DFT results

Task: estimate the DFT-r2SCAN result for H trapped at a vacancy of Ta in TaN [P-62m] (the lowest of the inequivalent Ta sites, H next to 3 Ta and 6 N).
Answer: shortest H-Ta interatomic distance 1.95 Å, shortest H-N interatomic distance 2.33 Å, distance from H to the nearest occupied ideal Ta lattice site 1.94 Å and off-centre distance of H from the nearest Ta vacancy site 2.0 Å